First-principles data

zinc-blende CdS (F-43m), Li on Cd's site, in the growth that favours it most, with chemical potentials relative to the elements of -2.27 eV for Li and -1.61 eV for Cd
functional: r2SCAN with HSE06 band edges
remark: not checked against measurements
E$_{form}$ at the VBM (q = +1): 0.94 eV
E$_{form}$ at the VBM (q = -1): 1.56 eV
energy of defect formation with the Fermi level at the gap centre: 0.51 eV

Al on the Hf sublattice paired with a missing O atom at the 180° ferroelectric domain wall on (100) in polar orthorhombic (Pca2₁) Hf$_{0.5}$Zr$_{0.5}$O$_2$, tetragonal distortion pattern reversed, polar layers aligned, cation layers alternating along c, charge state +1, defect pair at (0, 0, 0) and (0.25, -0.25, 0.25) in the nonpolar parent cell, 3-fold coordinated O site, wall area 51 Å² per pair
functional: r2SCAN+rVV10
remark: not checked against measurements; the defect changes its form as the wall passes; uncorrected for its images' field, which can attract the wall
magnitude of the defect energy difference between the two domains: 0.014 eV

Si$_2$ON$_2$ (Cmc2$_1$), C$_\text{N}$ defect
functional: HSE06 hybrid DFT
remark: the host's gap may be too narrow; not checked against measurements
transition level ε(−/0) measured from the VBM: 2.68 eV
transition level ε(−/0) measured down from the CBM: 3.92 eV

diamond cubic Si, Cu$_\text{Si}$ defect, N↑ − N↓ equivalent to 0 μB at q = -1 and 1 μB at q = -2
functional: DD-r2SCAN
remark: the spin is unsure; such values missed their lab check
vertical optical emission energy, conduction band to defect, charge -1 before capture: 0.12 eV
E$_{opt}$ (vertical), electron photoionization to the conduction band from charge -2: 0.32 eV
E$_{em}$^vert (h⁺ capture, initial q = -2): 0.83 eV
vertical photoionization energy for hole emission from charge state -1: 1.03 eV

clean TiN(100) surface, reaction [C4H10N]* + MoCl5 → Cl* + [C4H10N]MoCl4 at a full inhibitor layer of butylamine (bound by BuNH2 → C4H10N* + ½ H2; 5.6 per nm²), 1.78 nm² slab cell, gas phase at 10 Pa
functional: transition-state theory on optB88-vdW//r2SCAN+rVV10
remark: not checked against measurements; from a constrained structure, not a true saddle; in the adsorbed product the ligand only bridges to the surface; the adsorbed precursor is ionized, so this holds only at about one per cell; the separated products may be too high; the top may be a constrained point on the way into the layer; with estimated vibrations
log10 of net reaction events per site per second at 250 °C, disregarding competing reactions: 3.0
log10 of net reaction events per site per second at 400 °C, disregarding competing reactions: 2.5
log10 of net reaction events per site per second at 550 °C, disregarding competing reactions: 1.9

clean W(110), reaction HfCp(NMe2)3 → C11H22HfN3* + H* (by C-H scission; HfCp(NMe2)3 = (cyclopentadienyl)tris(dimethylamido)hafnium) at a full inhibitor layer of benzenethiol (bound by PhSH → C6H5* + S* + ½ H2; 2.0 per nm²), simulation cell cross-section 1.48 nm²
functional: r2SCAN+rVV10
remark: not checked against measurements; a product has no bond to the surface, and might desorb
reaction energy from the separated reactants to the adsorbed products: -0.66 eV

zincblende AlAs (F$\bar{4}$3m), Sn$_\text{As}$ defect, defects of charge -1, ignoring scattering from mobile carriers
functional: PBEsol (partly with r2SCAN force constants) + T-matrix and Boltzmann transport
remark: the same calculation in r2SCAN missed its lab check on dopants that give free carriers; the defect's scattering is probably a little low
lattice thermal conductivity (LTC) with 1 × 10^17 defects/cm^3 at room temperature: 70.4 W m-1 K-1
lattice component of the thermal conductivity at room temperature with 1 × 10¹⁸ defects per cm³: 69.2 W m-1 K-1
κ$_{lat}$(300 K) at a defect concentration of 1×10¹⁹ cm⁻³: 60.7 W m-1 K-1
κ$_L$ at room temperature with 1 × 10²⁰ defects/cm³: 36.2 W m-1 K-1
lattice thermal conductivity at room temperature for a defect concentration of 1 × 10²¹ cm⁻³: 15.0 W m-1 K-1

Cu (Fm$\bar{3}$m), substitutional Mo-S pair (both on Cu sites), supercell size: 108 sites
functional: PBEsol on rescaled r2SCAN geometries
remark: not checked against measurements; the interaction reaches far, so further shells and periodic images may matter; only an order of magnitude, with no vibrational entropy
log₁₀ K$_{eq}$ for the pairing reaction X + Y ⇌ XY at 100 °C (dilute limit, concentrations normalized per host atom): 5.7
log₁₀ K$_{eq}$ for the pairing reaction X + Y ⇌ XY at 400 °C (dilute limit, concentrations normalized per host atom): 3.6

gas-phase silylation reaction YCl$_3$ + Si$_2$H$_6$ → Y(SiH$_3$)Cl$_2$ + SiH$_3$Cl
functional: transition-state theory with Eckart tunneling on PBE0-D3(BJ)//ωB97X-D3(BJ)
remark: not checked against measurements
log10(k$_∞$/cm³ molecule⁻¹ s⁻¹) at 100 °C: -28.0
log10(k$_∞$/cm³ molecule⁻¹ s⁻¹) at 200 °C: -24.3
log10(k$_∞$/cm³ molecule⁻¹ s⁻¹) at 300 °C: -22.3
log10(k$_∞$/cm³ molecule⁻¹ s⁻¹) at 400 °C: -21.1

beta-Si3N4 (P63/m), Sc on Si's site, net spin 1 μB at charge 0 and 0 μB at charge -1
functional: r2SCAN meta-GGA
remark: such energies were too low in their lab check
vertical optical emission energy, conduction band to defect, charge 0 before capture: 4.30 eV
vertical photoionization energy for hole emission from charge state 0: 0.69 eV

the gas-phase reaction [NbBr5]2 → 2 NbBr5
functional: r2SCAN-D4//PBE0-D3(BJ)
remark: not checked against measurements
ΔH_298K of dissociation: 38.0 kJ/mol

amorphous InGaZnO4 of low density (5.53 g/cm³), O atom (of a hydroxyl; neighbours Zn at 1.87 Å (which has 4 O), Zn at 1.93 Å (4 O); H at 0.989 Å; 0.99 Å from the defect) at interstitial H (charge +1; as a hydroxyl; nearest metals Zn at 2.4 Å, Zn at 2.5 Å, Zn at 2.7 Å, In at 3.1 Å and Ga at 3.4 Å)
functional: r2SCAN with half a core hole
remark: such values missed their lab check; a learned potential made the glass; includes a lasting rearrangement of the glass
O K-edge NEXAFS onset shift referenced to the same atom without the defect: 1.73 eV
shift in the center of gravity of the O K-edge absorption relative to the same atom without the defect: 1.67 eV

Al/Ni-terminated (110) face of NiAl with one phosphorus atom substituted at a top-layer aluminum site
functional: RPBE on rescaled rev-vdW-DF2 geometries
remark: the same calculation in rev-vdW-DF2 missed its lab check on pure metals
energy change on replacing one aluminum atom with phosphorus drawn from gaseous PH$_3$ less 3/2 H$_2$, the removed atom going to solid aluminum: 0.30 eV
ΔE$_{seg}$ (this site minus the equivalent site at 4.2 Å depth): -1.03 eV

the transition state of the gas-phase silylation Zn(C2H5)2 + Si2H6 → Zn(C2H5)(SiH3) + SiH3CH2CH3, singlet path
functional: ωB97X-D3(BJ)
unsigned imaginary frequency ν$_i$: 212 cm-1
length of the extra zinc-silicon bond connecting the two reaction partners: 2.42 angstrom
Zn–Si Mayer BO (additional inter-reactant bond): 0.42
net Hirshfeld charge on the first reactant moiety: 0.10 e

gas-phase reaction RuCp(allyl)(CO) + NH3 → Ru(allyl)(NH2)(CO) + CpH
functional: ωB97M-V//PBE0-D3(BJ)
remark: not checked against measurements; the saddle lies below the separated products; the barrier from the reactants' complex may be much higher
one-step enthalpic barrier at 298 K, measured from the isolated reactants: 196.3 kJ/mol
one-step free-energy barrier at T = 298 K and p = 1 bar, measured from the isolated reactants: 242 kJ/mol
one-step free-energy barrier at T = 500 K and p = 1 bar, measured from the isolated reactants: 273 kJ/mol
one-step free-energy barrier at T = 700 K and p = 1 bar, measured from the isolated reactants: 303 kJ/mol

Mo2 cluster on Ru(0001), most favorable lying-down configuration
functional: r2SCAN+rVV10
shortest Mo-Mo distance in the cluster: 3.00 angstrom
closest contact with a surface Ru atom: 2.29 angstrom
overall charge state of the cluster from Bader charge analysis: 0.89 e
total Hirshfeld spin moment of the cluster: 0.0 μ_B
E$_{adh}$ (vs. isolated cluster at its as-adsorbed geometry, positive if bound): 8.79 eV

orthorhombic GeSe, Hf$_\text{Ge}$ defect, μ$_i$ = μ$_i$(pure element) for every species
functional: rev-vdW-DF2 with HSE06 band edges
remark: not checked against measurements
energy of defect formation with the Fermi level at the gap centre: -0.83 eV
favoured charge state with the Fermi energy at the middle of the band gap: 2 e

[Al(C$_4$H$_5$O$_6$)(H$_2$O)$_4$]²⁺(aq), octahedral, singlet, ligand bound by 1 alcohol OH and 1 carboxyl O, protonated at alcohol O, carboxyl O and coordinated alcohol O; ligand, in any protonation state: L-tartrate
functional: ωB97M-V/SMD//B3LYP-D4 with 12 explicit outer waters
summed IAO partial charge of the outer waters: 0.88 e

gas-phase dissociative ionization e⁻ + B(NMe2) → B⁺ + NMe2 + 2 e⁻
functional: B2GP-PLYP-D3(BJ)//ωB97X-D3(BJ)
remark: not checked against measurements
minimum energy thermochemically required for the reaction at 0 K: 13.60 eV

formation of Al(CH$_3$CH(CH$_2$)CH$_3$)2* and Me-amd* from Al(CH$_3$CH(CH$_2$)CH$_3$)2(Me-amd)* on an IrAl(110) slab terminated by aluminum and iridium, Me-amd: N,N'-dimethylacetamidinate
functional: optB88-vdW//rev-vdW-DF2
remark: the same calculation in rev-vdW-DF2 missed its lab check; the saddle has no imaginary mode on a rigid slab
E$_a$ from the adsorbed reactant: 0.14 eV
apparent activation barrier, referenced to the gas-phase reactant: -2.25 eV

decomposition of surface-bound SiClCH₃ to surface-bound SiCH₃ and chlorine adatom on Ni(111)
functional: optB88-vdW//rev-vdW-DF2
remark: not checked against measurements
reaction energy at infinite separation of the adsorbed species: -0.44 eV

vacant O site at the 180° domain wall lying in the (100) plane of the polar o-phase (Pca2₁) of Hf$_{0.5}$Zr$_{0.5}$O$_2$, with the tetragonal pattern reversed and the polar layers in register, cations ordered in planes that alternate along c, charge 0, defect at (0.25, 0.25, 0.25) of the non-polar parent's cell, 4-fold O site, one defect per 51 Å² of wall
functional: r2SCAN on r2SCAN+rVV10 geometries
remark: not checked against measurements
binding energy between defect and domain wall, E$_b$ > 0 for attraction: 0.099 eV
magnitude of the defect energy difference between the two domains: 0.026 eV

a-Ga$_2$O$_3$, Ga atom (bonded to 4 O; 3.36 Å from the defect) at interstitial H (charge -1; as H on metal; nearest metals Ga at 1.5 Å, Ga at 2.9 Å, Ga at 2.9 Å, Ga at 3.0 Å and Ga at 3.3 Å)
functional: r2SCAN meta-GGA
remark: not checked against measurements; a learned potential made the glass; usually not the lowest form at this charge; without the cell's charged background, about 0.2 eV higher per unit of positive charge; with the core hole its sign may differ
Ga 1s BE shift (initial state only) vs. mean Ga BE of the defect-free film: 0.12 eV
initial-state Ga 1s core-level shift (CLS) from the same atom's binding energy in the pristine structure: -0.07 eV

BH$_3$(CO) → BH$_3$ + CO (gas phase)
functional: PBE0-D3(BJ)//ωB97X-D3(BJ)
remark: not checked against measurements
D_0: 1.42 eV

near-interface As vacancy at Al$_2$O$_3$ on cation-terminated In$_{0.5}$Ga$_{0.5}$As(001), 1.9 Å in from the Al$_2$O$_3$-covered, cation-terminated bottom (001) surface of In$_{0.5}$Ga$_{0.5}$As, interface 2, site coordinated to 2 Ga and 2 In
functional: HSE06 hybrid DFT
remark: one site in one model; one charge is only metastable; includes a wider rearrangement of the stack; this method missed its lab check
optical (vertical) defect level for charge 0 → -1, referenced to the valence band edge of In$_{0.5}$Ga$_{0.5}$As: 1.18 eV
energy gained by relaxing the defect in charge state -1 from the geometry of charge state 0: 0.53 eV
optical (vertical) defect level for charge -1 → 0, referenced to the valence band edge of In$_{0.5}$Ga$_{0.5}$As: -0.03 eV
energy gained by relaxing the defect in charge state 0 from the geometry of charge state -1: 0.68 eV
mass-weighted distortion ΔQ (0/-1): 10.4 amu^½ Å

the reaction Al(CH3)3Cl* → Al(CH3)3* + Cl* on Al/Sc-terminated Al3Sc(111)
functional: RPBE//rev-vdW-DF2
remark: this method puts whole depositions too far uphill; an adsorbate has partly split
reaction energy at infinite separation of the adsorbed species: -0.27 eV

initially bare HfO$_2$($\bar{1}$11) (monoclinic phase), 1.5 O/nm² exchanged, 2 Br in for every O out, reaction O(surface) + Br2(g) → 2 Br(surface) + 1/2 O2(g), 1.31 nm^2 surface supercell
functional: HSE06//r2SCAN+rVV10
remark: not checked against measurements
average reaction energy from zero to this coverage: -0.42 eV

Be and Hf co-doped wurtzite GaN (12.5% and 12.5% of cation sites, respectively), fully relaxed, single Ga$_{36}$Be$_6$Hf$_6$N$_{48}$ SQS, single domain
functional: DFT-LDA
remark: the same calculation in r2SCAN+rVV10 missed its lab check
piezo coefficient d33: 10.3 pm/V
piezo coefficient d31: -4.2 pm/V
piezo coefficient d15: -2.9 pm/V
d$_{33,f}$ with in-plane substrate clamping, along c: 6.71 pm/V

wurtzite-type Al$_{0.67}$Sc$_{0.33}$N(0001) capacitor with Ti-terminated TiN(111) electrodes at zero bias, 8 cation planes thick, ordered alloy with zigzag chains of the rarer cation, rock-salt TiN strained to fit the film, abrupt single-domain model, with 1/3 N removed for each outermost cation at its top interface, polarized away from the top interface
functional: r2SCAN+rVV10
remark: not checked against measurements; the electrode is strained by up to 5.6%
out-of-plane internal field E$_{int}$ in the film (positive if parallel to the polarization): 7.9 MV/cm

Os (P63/mmc), I2 stacking fault on (0001), under 2% tensile biaxial strain in the plane
functional: RPBE on r2SCAN geometries
remark: not checked against measurements
fault energy per unit area: 811 mJ/m²

amorphous In-Ga-Zn oxide (In:Ga:Zn = 2:2:1), O atom (bonded to 3 Ga; 3.15 Å from the defect) at interstitial H (charge -1; as a hydroxyl; nearest metals Ga at 2.4 Å, Zn at 2.6 Å, Zn at 2.6 Å, In at 2.8 Å and Ga at 2.9 Å)
functional: LAK on r2SCAN geometries
remark: such values missed their lab check; a learned potential made the glass; it may ionize in a larger cell; metals trap two of the electrons, and in HSE06 such forms are almost never as stable as charge +1
¹⁷O quadrupolar coupling constant C_Q: 4.41 MHz

fluorinated α-Al$_2$O$_3$ (0001) surface with an F coverage of 15.3 nm⁻², ligand transfer F* + BCl3 → Cl* + BFCl2, which hands Cl to a top Al atom (originally bonded to 3 O and 3 F), 1.37 nm^2 surface supercell
functional: rev-vdW-DF2//r2SCAN+rVV10
remark: not checked against measurements; a surface atom is also pulled from its site
energy of the adsorbed products relative to the separated reactants, before desorption: 1.60 eV